Simulation summary

cubic zirconium trialuminide [Pm3̄m], oxygen–vacancy defect pair (Oᵢ–V_Al); RPBE (remark: not checked against measurements; probably only metastable against splitting into two defects); formation energy relative to the most stable O site in the extreme Al-rich limit, where a native defect has zero formation energy 1.15 eV; formation energy relative to the most stable O site in the extreme Zr-rich limit, where a native defect has zero formation energy 0.38 eV; formation energy relative to the most stable O site, at the midpoint of the chemical potential range 0.57 eV
tetragonal diplatinum silicide [I4/mmm], substitutional O (O_Pt) in the off-centre configuration; RPBE (remark: not checked against measurements); formation energy relative to the most stable O site in the extreme Pt-rich limit, where a native defect has zero formation energy 0.06 eV
cubic platinum dialuminide [Fm3̄m], oxygen–vacancy defect pair (Oᵢ–V_Al); PBEsol (remark: not checked against measurements; a lower pair with a displaced host atom isn't counted; a host atom left its site as it relaxed; only metastable, as the same atoms are lower as a pair); formation energy relative to the most stable O site in the extreme Pt-rich limit, where a native defect has zero formation energy 2.54 eV; formation energy relative to the most stable O site in the extreme Al-rich limit, where a native defect has zero formation energy 3.98 eV; formation energy relative to the most stable O site, at the midpoint of the chemical potential range 3.08 eV